Calculated properties

r2SCAN meta-GGA predicts that NaCaMgSbSe (P3m1) has a shear modulus of elasticity of 24 GPa and an E-modulus of 60 GPa.